* AlMnV₄ (P4/mmm), Ti substitutional on vanadium (Ti_V) (next to 4 Al, 1 Mn and 9 V), 1 in 16: PBEsol density of states within about 0.4 eV of the Fermi energy 1.049 states/eV per atom
* Au₂Nb (I4/mmm), Hf substitutional on Nb (Hf_Nb), 1 in 9: r2SCAN+D3(BJ)-ATM density of states within about 0.4 eV of the Fermi energy 0.613 states/eV per atom